Computed values

We ran r2SCAN+rVV10 on the (010) surface of Ba3SiO (Pnma) (remark: from the mean of two faces 0.4 eV apart) and found that its ionisation potential from a semi-local functional is 2.05 eV and its electron affinity χ from a semilocal functional is 1.63 eV.
When the RuOsS₄(010) surface (P2₁/c, #14) (against: TiO2) is calculated with r2SCAN+rVV10, the ionisation potential from a semi-local functional is 5.25 eV and the electron affinity χ from a semilocal functional is 4.87 eV.
When the (10-10) surface of SnSi35C36 (P3m1) (against: water) is calculated with r2SCAN+rVV10, the ionisation potential from a semi-local functional is 5.79 eV and the electron affinity χ from a semilocal functional is 3.22 eV.
When the LiVMoO₆(001) surface (P2₁/m, #11) is calculated with r2SCAN+rVV10, the ionisation potential from a semi-local functional is 7.33 eV and the electron affinity χ from a semilocal functional is 4.34 eV.
When the (111) surface of LuBiO4 (P21/c) is calculated with r2SCAN+rVV10 (remark: about 0.5 eV less on a face of like energy; a learned potential puts a cut that couldn't be used 0.32 J/m² lower), the ionisation potential from a semi-local functional is 6.64 eV and the electron affinity χ from a semilocal functional is 5.24 eV.
We ran r2SCAN meta-GGA on the Ag₂Nb₃O₇F₃(100) surface (P2₁, #4) and found that its ionisation potential from a semi-local functional is 8.57 eV and its electron affinity χ from a semilocal functional is 6.05 eV.
We ran r2SCAN meta-GGA on the alpha-Y₂TiO₅(210) surface (against: GaAs) and found that its ionisation potential from a semi-local functional is 6.56 eV and its electron affinity χ from a semilocal functional is 2.69 eV.
When the zinc-blende BePo(110) surface (atoms: as cut) is calculated with r2SCAN+rVV10, the ionisation potential from a semi-local functional is 4.71 eV and the electron affinity χ from a semilocal functional is 2.83 eV.
When the (01-12) surface of α-AgGaO2 (R-3m) is calculated with r2SCAN+rVV10, the ionisation potential from a semi-local functional is 5.75 eV and the electron affinity χ from a semilocal functional is 4.66 eV.
When the Cd(OH)F(100) surface (Pnma, #62) is calculated with r2SCAN+rVV10, the ionisation potential from a semi-local functional is 6.94 eV and the electron affinity χ from a semilocal functional is 4.46 eV.
When the (100) surface of Fe2RhBO6 (P212121) is calculated with r2SCAN+U, the ionisation potential from a semi-local functional is 6.46 eV and the electron affinity χ from a semilocal functional is 4.81 eV.
When the (10-14) surface of YAl(BO3)2 (R-3) is calculated with r2SCAN meta-GGA, the ionisation potential from a semi-local functional is 7.44 eV and the electron affinity χ from a semilocal functional is 1.30 eV.
When the (010) surface of CrWSiO8 (C2221) is calculated with r2SCAN+rVV10, the ionisation potential from a semi-local functional is 8.89 eV and the electron affinity χ from a semilocal functional is 7.21 eV.
We ran r2SCAN+rVV10 on the NaAlTe₂(100) surface (Pna2₁, #33) (against: water) and found that its ionisation potential from a semi-local functional is 6.05 eV and its electron affinity χ from a semilocal functional is 3.30 eV.
We ran r2SCAN meta-GGA on the ScAlO₃ perovskite(112) surface (Pnma, #62) (against: SiC) and found that its ionisation potential from a semi-local functional is 7.65 eV and its electron affinity χ from a semilocal functional is 2.41 eV.
We ran r2SCAN+rVV10 on the K₂BaO₂(0001) surface (P3̄m1, #164) and found that its ionisation potential from a semi-local functional is 1.45 eV and its electron affinity χ from a semilocal functional is -1.31 eV.
When the ordered Hg₀.₂₅Zn₀.₇₅O(100) surface (I4̄m2, #119) is calculated with r2SCAN+rVV10 (remark: about 0.7 eV more on a face of like energy; the crystal distorts in a learned potential), the ionisation potential from a semi-local functional is 6.11 eV and the electron affinity χ from a semilocal functional is 5.06 eV.